DFT results

r2SCAN+rVV10 predicts that Cr(110)/LaScO3(100) (orthorhombic perovskite type) has a film–substrate separation of 1.41 Å.